Simulation summary

LiGa3As2Te2 [F-43m] by r2SCAN+rVV10 → bulk modulus 50 GPa
CsN8Sc4YZr2 [No. 166] by DFT (PBEsol) → bulk modulus 169 GPa